| Compound | System | Functional | Remark | C_Q(¹¹⁵In) [MHz] | η (EFG) |
|---|---|---|---|---|---|
| low-density amorphous InGaZnO₄ (4.75 g/cm³) | In atom (neighbours O at 2.03, 2.10, 2.15 and 2.23 Å; H at 1.83 Å; nearest metal Ga at 2.96 Å; 1.83 Å from the defect) at an O vacancy holding one H (charge +1; as H on metal; the missing O was bonded to 3 In; nearest metals In at 1.9 Å, In at 2.1 Å, In at 2.1 Å, Zn at 3.2 Å and Zn at 3.4 Å) | DFT (r2SCAN) | such values missed their lab check, which had only other elements; a learned potential made the glass | 213 | 0.78 |